DFT results

Q: What does SevenNet-0 (machine-learned potential) give for a sheet of Ta3NbSe8 (remark: doubtful: the cell and its end members may not have kept one structure)?
A: The mixing enthalpy ΔH_mix with respect to TaSe2 and NbSe2 in the same 2D structure is -2.109 meV per atom.